Relaxed structures from a DFT study of the gas-phase protolysis Ir(acac)(cod) + (CH3)3CNH2 → Ir((CH3)3CNH)(cod) + Hacac; Hacac: acetylacetone (enol), acac: acetylacetonate, cod: 1,5-cyclooctadiene

They can include metastable forms and fragments. Learned potentials proposed many of the starting structures.

A free molecule (12 C, 22 H, 1 Ir and 1 N atoms, singlet), relaxed in ωB97X-D3(BJ):
36
pbc="F F F"
Ir -0.158 0.036 0.065
C 0.765 2.324 0.386
H -0.042 2.234 1.14
H 0.912 3.399 0.204
H 0.429 1.94 -0.62
C 2.035 1.586 0.851
C 3.167 1.8 -0.166
H 2.847 1.469 -1.166
H 4.049 1.206 0.122
H 3.475 2.858 -0.22
C 2.464 2.094 2.234
H 3.34 1.526 2.588
H 2.739 3.162 2.209
H 1.651 1.95 2.962
N 1.601 0.197 0.899
H 2.325 -0.479 1.1
C 0.128 -1.834 -0.748
H 1.194 -2.094 -0.747
C -0.557 -1.934 0.515
H 0.055 -2.247 1.37
C -2.041 -2.283 0.631
H -2.335 -2.926 -0.213
H -2.2 -2.888 1.537
C -2.912 -1.016 0.691
H -3.924 -1.215 0.292
H -3.047 -0.724 1.745
C -2.258 0.157 -0.024
H -2.62 1.14 0.31
C -1.735 0.092 -1.353
H -1.73 1.034 -1.917
C -1.823 -1.164 -2.217
H -1.983 -0.88 -3.269
H -2.709 -1.755 -1.933
C -0.542 -2.007 -2.099
H 0.181 -1.679 -2.864
H -0.741 -3.077 -2.296

The reactants' complex (17 C, 30 H, 1 Ir, 1 N and 2 O atoms, singlet), relaxed in ωB97X-D3(BJ):
51
pbc="F F F"
Ir 0.536 -0.512 0.174
C -3.081 -3.239 0.201
H -3.475 -2.916 1.175
H -3.905 -3.364 -0.515
H -2.593 -4.216 0.351
C -2.034 -2.252 -0.276
O -1.209 -1.866 0.591
C -2.054 -1.862 -1.642
H -2.862 -2.265 -2.253
C -1.06 -1.139 -2.32
C -1.181 -0.964 -3.818
H -1.107 0.107 -4.063
H -0.329 -1.466 -4.302
H -2.117 -1.372 -4.219
O -0.019 -0.601 -1.822
C 1.095 -1.181 2.069
H 0.193 -1.531 2.583
C 1.284 0.225 2.004
H 0.524 0.832 2.508
C 2.665 0.876 1.912
H 2.651 1.833 2.457
H 3.398 0.244 2.438
C 3.087 1.102 0.449
H 4.182 1.01 0.333
H 2.838 2.135 0.152
C 2.346 0.161 -0.488
H 2.295 0.524 -1.524
C 2.366 -1.292 -0.334
H 2.331 -1.869 -1.267
C 3.138 -1.968 0.801
H 4.006 -1.353 1.094
H 3.558 -2.925 0.454
C 2.208 -2.214 1.998
H 1.724 -3.196 1.88
H 2.765 -2.251 2.954
C -0.313 3.042 0.912
H 0.693 2.63 0.759
H -0.569 2.949 1.98
H -0.301 4.114 0.66
C -1.324 2.306 0.034
C -0.922 2.418 -1.436
H -1.629 1.869 -2.08
H -0.924 3.473 -1.75
H 0.079 1.995 -1.595
C -2.732 2.88 0.248
H -3.471 2.345 -0.37
H -2.769 3.946 -0.027
H -3.037 2.791 1.303
N -1.316 0.865 0.405
H -1.615 0.759 1.37
H -2.018 0.382 -0.151
